Computed values

- VIn3O4Cl4 (Fmm2): r²SCAN+D3(BJ) highest spin magnetic moment among all atomic sites 1.632 μ_B
- AgMnO2 (P2/c), same cell size and shape as NaMnO2: HSE06 highest spin magnetic moment among all atomic sites 3.392 μ_B